| formula | space group | case | theory | remark | result |
|---|---|---|---|---|---|
| MgSiF6 | #148 | hole transport | HSE06+SOC | The holes are so heavy that they may hop rather than move in bands, which the calculation assumes | Seebeck coefficient at 900 K (doping 1e+18 per cm³) 934 μV/K; Seebeck coefficient at 900 K (doping 1e+19 per cm³) 736 μV/K; Seebeck coefficient at 900 K (doping 1e+20 per cm³) 538 μV/K; Seebeck coefficient at 900 K (doping 1e+21 per cm³) 339 μV/K |
| Ba3Rh(CN)3 | #176 | conduction-band electrons | HSE06+SOC | - | Seebeck coefficient at 900 K (doping 1e+18 per cm³) -463 μV/K; Seebeck coefficient at 900 K (doping 1e+19 per cm³) -405 μV/K; Seebeck coefficient at 900 K (doping 1e+20 per cm³) -217 μV/K; Seebeck coefficient at 900 K (doping 1e+21 per cm³) -75 μV/K |
| ordered In0.5Al0.5P | #122 | conduction-band electrons | r²SCAN+SOC | - | Seebeck coefficient at 900 K (doping 1e+18 per cm³) -632 μV/K; Seebeck coefficient at 900 K (doping 1e+19 per cm³) -436 μV/K; Seebeck coefficient at 900 K (doping 1e+20 per cm³) -256 μV/K; Seebeck coefficient at 900 K (doping 1e+21 per cm³) -126 μV/K |
| elpasolite K2NaYF6 | - | hole transport | r²SCAN+SOC | The holes are so heavy that they may hop rather than move in bands, which the calculation assumes | Seebeck coefficient at 900 K (doping 1e+18 per cm³) 907 μV/K; Seebeck coefficient at 900 K (doping 1e+19 per cm³) 709 μV/K; Seebeck coefficient at 900 K (doping 1e+20 per cm³) 510 μV/K; Seebeck coefficient at 900 K (doping 1e+21 per cm³) 312 μV/K |
| scheelite-type LiBiF4 | - | hole transport | HSE06+SOC | - | Seebeck coefficient at 900 K (doping 1e+18 per cm³) 777 μV/K; Seebeck coefficient at 900 K (doping 1e+19 per cm³) 579 μV/K; Seebeck coefficient at 900 K (doping 1e+20 per cm³) 381 μV/K; Seebeck coefficient at 900 K (doping 1e+21 per cm³) 184 μV/K |
| Sb2O(SO4)(TeO3) | P-1 | holes | r²SCAN+SOC | - | Seebeck coefficient at 900 K (doping 1e+18 per cm³) 740 μV/K; Seebeck coefficient at 900 K (doping 1e+19 per cm³) 542 μV/K; Seebeck coefficient at 900 K (doping 1e+20 per cm³) 345 μV/K; Seebeck coefficient at 900 K (doping 1e+21 per cm³) 159 μV/K |
| Pb2CdO2Cl2 | C2/m | holes | r²SCAN+SOC | - | Seebeck coefficient at 900 K (doping 1e+18 per cm³) 728 μV/K; Seebeck coefficient at 900 K (doping 1e+19 per cm³) 529 μV/K; Seebeck coefficient at 900 K (doping 1e+20 per cm³) 334 μV/K; Seebeck coefficient at 900 K (doping 1e+21 per cm³) 158 μV/K |
| SrSbF5 | #57 | hole transport | HSE06+SOC | - | Seebeck coefficient at 900 K (doping 1e+18 per cm³) 785 μV/K; Seebeck coefficient at 900 K (doping 1e+19 per cm³) 586 μV/K; Seebeck coefficient at 900 K (doping 1e+20 per cm³) 389 μV/K; Seebeck coefficient at 900 K (doping 1e+21 per cm³) 201 μV/K |
| strontium niobium oxide (Sr5Nb4O15) | #164 | hole transport | HSE06+SOC | - | Seebeck coefficient at 900 K (doping 1e+18 per cm³) 805 μV/K; Seebeck coefficient at 900 K (doping 1e+19 per cm³) 607 μV/K; Seebeck coefficient at 900 K (doping 1e+20 per cm³) 410 μV/K; Seebeck coefficient at 900 K (doping 1e+21 per cm³) 221 μV/K |
| beryllium cadmium tin arsenide (BeCdSn2As4) | #121 | conduction-band electrons | r²SCAN+SOC | The undoped crystal's own electrons and holes change the coefficient by 10 μV/K or more up to 10¹⁸ per cm³ at 600 K and up to 10¹⁹ at 900 K, and the second set's often at heavier doping and lower temperature too. Those values hang on the gap, and on giving electrons and holes the same relaxation time. r2SCAN usually makes a gap too narrow. HSE06 gives these bands a gap of 0.60 eV | Seebeck coefficient at 900 K (doping 1e+18 per cm³) -147 μV/K; Seebeck coefficient at 900 K (doping 1e+19 per cm³) -201 μV/K; Seebeck coefficient at 900 K (doping 1e+20 per cm³) -119 μV/K |
| CuGaOS | #14 | conduction-band electrons | HSE06+SOC | - | Seebeck coefficient at 900 K (doping 1e+18 per cm³) -454 μV/K; Seebeck coefficient at 900 K (doping 1e+19 per cm³) -262 μV/K; Seebeck coefficient at 900 K (doping 1e+20 per cm³) -103 μV/K |
| Zn2Sn2As3P | #5 | conduction-band electrons | HSE06+SOC | - | Seebeck coefficient at 900 K (doping 1e+18 per cm³) -345 μV/K; Seebeck coefficient at 900 K (doping 1e+19 per cm³) -199 μV/K; Seebeck coefficient at 900 K (doping 1e+20 per cm³) -168 μV/K |